| crystal | system | functional | remark | result |
|---|---|---|---|---|
| fluorinated m-HfO$_{2}$(-111) at a coverage of 18.3 F atoms nm⁻² | surface F atom (bonded to 3 Hf; 3.6 Å below the adsorbate-free surface's top heavy atom; one of 2 alike) beside intact adsorbed HfI4, coverage 0.76 × 10¹⁴ cm⁻² | PBEsol ΔSCF on r2SCAN+rVV10 geometries | its lab check passed, but had no case like this; the surface is metastable, as it has a lower form; at best metastable, as a reacted form is lower; a bond of the surface opens | E$_{B}$(F 1s) (adsorbate-free surface E$_{vac}$ = 0, calibrated to one experimental line) 692.40 eV |
| bare β-Si3N4(0001) | F atom (bonded to Si of the surface; F-surface Si 1.58 Å) of reacted CF4 (split into CF2 (on N) and 2 × F (on Si)), coverage 0.67 per nm² | PBEsol ΔSCF on r2SCAN+rVV10 geometries | its lab check passed, but had no case like this; the surface is metastable, as it has a lower form; other products may be lower | E$_{B}$(F 1s) (adsorbate-free surface E$_{vac}$ = 0, calibrated to one experimental line) 691.07 eV |
| pristine C54 TiSi$_{2}$(001) | F atom (bonded to C, and to Ti of the surface; one of 2 alike) of intact adsorbed CF2, coverage 0.64 × 10¹⁴ cm⁻² | PBEsol ΔSCF on r2SCAN+rVV10 geometries | its lab check passed, but had no case like this; the thin slab distorts; the surface is metastable, as it has a lower form; at best metastable, as a reacted form is lower | E$_{B}$(F 1s) (E$_{F}$ = 0, calibrated to one experimental line) 686.13 eV |
| AlN (0001) face with adsorbed fluorine (F/top-layer Al atomic ratio = 0.75) | surface F atom (bonded to Al, and to Ti of the adsorbate; 0.2 Å below the adsorbate-free surface's top heavy atom; one of 2 alike) beside intact adsorbed TiCl4, coverage 1.00 × 10¹⁴ cm⁻² | HSE06 ΔSCF on r2SCAN+rVV10 geometries | its lab check passed, but had no case like this; the slab has an unscreened polarization field; the slab's own field lowers the top's lines by roughly 0.55 eV against the substrate's; a bond of the surface opens | E$_{B}$(F 1s) (adsorbate-free surface E$_{vac}$ = 0, calibrated to one experimental line) 692.23 eV |
| F–Si(100)(2×1) with one Si–F bond per dimer atom | surface F atom (bonded to Si, and to Hf of the adsorbate; 0.1 Å above the adsorbate-free surface's top heavy atom) beside intact adsorbed HfCp(NMe2)3, coverage 0.85 × 10¹⁴ cm⁻² | HSE06 ΔSCF on r2SCAN+rVV10 geometries | its lab check passed, but had no case like this; partly dissociated, with a bond stretched by over 18%; at best metastable, as a reacted form is lower | E$_{B}$(F 1s) (adsorbate-free surface E$_{vac}$ = 0, calibrated to one experimental line) 690.68 eV |